{"compound": "hexagonal SrNiO3", "space_group": "P6_3/mmc", "method": "r2SCAN+U, harmonic", "lowest optical phonon at Γ (negative if imaginary) by r2SCAN+U [cm⁻¹]": -46, "highest phonon at Γ without the LO shift by r2SCAN+U [cm⁻¹]": 679, "lowest phonon among the waves that double the cell (negative if imaginary) by r2SCAN+U [cm⁻¹]": -68, "most imaginary phonon (negative, or 0 if there is none) by r2SCAN+U [cm⁻¹]": -68, "top of the phonon spectrum by r2SCAN+U [cm⁻¹]": 690}
{"compound": "GaAs, doped with 10^20.55 cm⁻³ Be, grown at 1000 °C with anion share 0.75 and 10^−1 bar of hydrogen, annealed at 550 °C", "method": "VASP (PBEsol with hybrid band edges)", "remark": "in holes, at the solubility limit", "log10 of the doping limit per cm³": 20.33}
{"compound": "(103)-oriented tetragonal Ni2 Sc1 Si2 surface", "space_group": "I4/mmm", "method": "RPBE", "adsorption energy of H by RPBE [eV]": -0.23, "adsorption energy of N by RPBE [eV]": -0.71, "adsorption energy of H less that of N by RPBE [eV]": 0.49}
{"compound": "YCuIn", "space_group": "P-62m", "method": "r²SCAN", "volume [Å³/atom]": 20.9}
{"compound": "monoclinic Ca1 O7 P2 Zn1", "space_group": "C2", "method": "r²SCAN", "net moment [μB/atom]": 0.00}
{"compound": "monoclinic O6 Rh1 Sb1 Sr2", "space_group": "P2_1/c", "method": "r2SCAN+rVV10", "energy of formation [eV/atom]": -2.21}
{"compound": "orthorhombic Cu2 I3 Li1", "space_group": "Cmc2_1", "method": "r2SCAN+rVV10", "net moment [μB/atom]": 0.00}
{"compound": "CuGaSe2, doped with 10^19.23 cm⁻³ Be, grown at 490 °C with anion share 1 and copper share 1", "method": "HSE with 33% exact exchange", "remark": "in holes, at the solubility limit", "log10 of the doping limit per cm³": 19.52}